First-principles data

compound  space group  system  functional  remark  result
parallel bilayer of H-MoTe2 with its upper layer shifted 1/6 of the cell's long diagonal from AbA AbA stacking  -  at -2% biaxial strain, sites lettered from the bottom, anions in capitals, AbA BcB is at 1/3  r²SCAN+rVV10  not checked against measurements  energy difference ΔE with respect to the AbA BcB stacking order 47.74 meV per unit cell; spacing of the atomic planes bounding the van der Waals gap 3.996 angstrom; potential step ΔV (upper minus lower vacuum) -7.0 mV
ditantalum silicide  I4/mcm  Si(Ta) center  r2SCAN  -  ΔV_rel, 96-site supercell -3.5 Å^3; net atomic charge of antisite Si from Bader analysis -0.28 e
MnP-type PdSi(010) + 1 adsorbed Cl atom per cell  -  slab supercell with a 137 Å² surface area per side  r²SCAN + Boltzmann transport  this method missed its lab check on pure metals  1 - p (0 for a specular surface) 0.627; ⟨Δρ·d⟩ per surface, average over current directions, thick film 14.41 μΩ cm nm; thickness-normalised excess resistivity Δρ·d for one surface of a thick film, current in the [100] direction 11.84 μΩ cm nm; thickness-normalised excess resistivity Δρ·d for one surface of a thick film, current in the [001] direction 16.97 μΩ cm nm; effective diffuse-scattering area per defect 24.5 Å²; defect contribution to resistivity times film thickness, relative to the clean surface and normalized to 1 defect/nm² 5.62 μΩ cm nm
polar orthorhombic (Pca21) ZrO2 with Mn on 6.25% of the cation sites and compensating vacancies on 3.12% of the O sites  -  stress-free, one quasi-random Zr30Mn2O62 cell, uniform polarization reversal with the polar and spacer layers swapping roles  PBEsol  not checked against measurements  energy barrier to polarisation reversal, ΔEb 47.7 meV per formula unit; end-point energy difference of the switching path (final minus initial) at fixed dopant arrangement 39.5 meV per formula unit; Ps = ΔP/2 along the c axis 47.9 μC/cm²
bare tungsten(110)  -  MoCl5 adsorbed on a full inhibitor layer of butyltrihydroxysilane (bound by Si(nBu)(OH)3 → SiC4H11O3* + ½ H2; 5.4 per nm²), less one molecule per cell,, surface cell area 1.48 nm²  optB88-vdW//r²SCAN+rVV10  not checked against measurements; includes a rearrangement of the surface; the adsorbed precursor is ionized, so this holds only at about one per cell; the reference layer relaxed to a lower form  molecular ΔE_ads (negative for binding) -2.48 eV
an extra Sn atom in amorphous sp²-bonded BN  -  charge 0, mean over cells' lowest sites  r2SCAN  the glass is a bond-switching model; the guest binds to a flaw of the glass in some cells; an electronic state is unsure  Bader charge on the Sn atom 1.16 e; total spin moment M_tot 0 Bohr magnetons
short-circuited TiC(001)/BaTiO₃(001)/TiC(001) heterostructure with BaTiO₃ in the tetragonal P4mm phase  -  16 cation planes thick, ending in TiO2 below and BaO above, rock-salt TiC strained to fit the film, abrupt single-domain model, polarized away from the top interface  LDA on r²SCAN+rVV10 geometries  the same calculation in HSE06 missed its lab check; the electrode is strained by up to 8.2%; sensitive to the k-mesh; carriers spilled into the film in r2SCAN+rVV10, so barriers and fields reflect a pinned band edge, not the interface  Schottky barrier for electrons ΦBn (P away from the contact) -0.18 eV; Schottky barrier for electrons ΦBn (P toward the contact) -0.16 eV; hole Schottky barrier height with polarization pointing away from the interface 1.96 eV; φBp at the interface where P points from the film into the electrode 1.94 eV
homogeneous gas reaction in which MoCl₄ and Si₂H₆ swap ligands to yield MoHCl₃ and SiH₃SiH₂Cl  -  -  transition-state theory with Eckart tunneling on ωB97M-V//ωB97X-D3(BJ)  not checked against measurements  decadic logarithm of the fraction of reactive collisions in the infinite-pressure limit at 100 °C -17.4; decadic logarithm of the fraction of reactive collisions in the infinite-pressure limit at 200 °C -14.7; decadic logarithm of the fraction of reactive collisions in the infinite-pressure limit at 300 °C -13.0; decadic logarithm of the fraction of reactive collisions in the infinite-pressure limit at 400 °C -11.7
Si-doped Pbcn HfO₂ (6.25 cat.% Si)  -  epitaxially strained to the (111) plane of the polar phase at +2% biaxial strain, in its own lowest-energy orientation, single Hf₃₀Si₂O₆₄ SQS  r²SCAN+rVV10  -  Si effective coordination number 5.4; average first-shell bond length of Si 1.798 angstrom; Hf effective coordination number 5.8; average first-shell bond length of Hf 2.085 angstrom; O effective coordination number 2.8; average first-shell bond length of O 2.052 angstrom
amorphous InGaZnO4 of low density (4.75 g/cm³)  -  O atom (bonded to 1 Ga and 2 Zn; 3.91 Å from the defect) at interstitial H (charge -1; as a hydroxyl; nearest metals Zn at 2.6 Å, Zn at 2.6 Å, In at 2.7 Å, Ga at 2.8 Å and Ga at 3.1 Å)  HSE06 on r²SCAN geometries  such values missed their lab check; a learned potential made the glass; metals trap two of the electrons, and in HSE06 such forms are almost never as stable as charge +1  ¹⁷O quadrupole coupling constant (C_Q) 4.49 MHz
hydroxylated m-ZrO₂(1̄11) slab carrying 4.5 bridging OH per nm²  -  reaction O-[C3H9Si]* + MoCl5 → O-MoCl4* + [C3H9Si]Cl at a full inhibitor layer of (dimethylamino)trimethylsilane (bound by SiMe3(NMe2) + H* → SiC3H9* + C2H7N; 3.0 per nm²), less one molecule per cell,, 1.33 nm² supercell, gas pressure 10 Pa  transition-state theory on rev-vdW-DF2//r²SCAN+rVV10  not checked against measurements; an unconfirmed saddle; other bonds change too; with estimated vibrations  base-10 logarithm of the unimolecular rate constant from the adsorbed state in s⁻¹ at 400 °C 4.2
amorphous In-Ga-Zn-O (In:Ga:Zn = 5:1:6)  -  In atom (neighbours O at 2.05, 2.07, 2.14 and 2.53 Å; nearest metal Ga at 2.83 Å; 1.96 Å from the defect) with the most spin in its sphere at an O vacancy (charge +1; the missing O was bonded to 2 In and 1 Ga; nearest metals Ga at 1.6 Å, In at 2.0 Å, Zn at 3.2 Å, Zn at 3.3 Å and In at 3.3 Å)  HSE06 on r²SCAN geometries  not checked against measurements; a learned potential made the glass; this method's Ga and In couplings were 30 to 70% too small in two measured radicals; the isotropic part lacks core polarization; this form is never the stable one in HSE06  isotropic part of the ¹¹⁵In hyperfine tensor 1630 MHz; smallest-magnitude principal value of the ¹¹⁵In hyperfine tensor 1530 MHz; second-strongest principal hyperfine coupling to the indium-115 nucleus 1536 MHz; ¹¹⁵In A-tensor principal value (largest by absolute value) 1822 MHz